Calculated properties

RhF6 adsorbed on Si-terminated RhSi(011) (MnP type, axes b < a < c) carrying 12.6 preadsorbed Si per nm², 1.58 nm² of surface per periodic cell by rev-vdW-DF2 (remark: the surface itself rearranges; the layer rearranges into a higher form than its reference, and a lower one may exist; an adsorbed state may be short-lived; it may split as it lands; the search may have missed a lower arrangement of the layer) -> closest F(ads)–Si(surf) contact 1.68 Å, length of the longest Rh-F bond within the adsorbed species 2.26 Å